{"formula": "Sn4S3Se2Te3", "sg": "P3m1, no. 156", "case": "neutral Va_Sn center (site 2 of 4), 36-atom cell, from the pure elements", "xc": "PET-OMAD-S (machine-learned potential)", "remark": "doubtful: it includes the strain energy of another functional's geometry", "formation enthalpy [eV]": 0.66}
{"formula": "Sc2IrCoGa4", "sg": "Amm2, no. 38", "case": "(010) surface plane, 10.2 Å film", "xc": "HSE06", "WF [eV]": 4.39}
{"formula": "W2PtPd3", "case": "(110) film, about 9 Å thick (on the ordered crystal's own axes), with Ni for the outermost Pd", "xc": "PBEsol", "WF [eV]": 5.15}
{"formula": "GaAl2As3", "sg": "Cmc21", "xc": "PBEsol", "conduction-band effective mass [m0]": 0.29}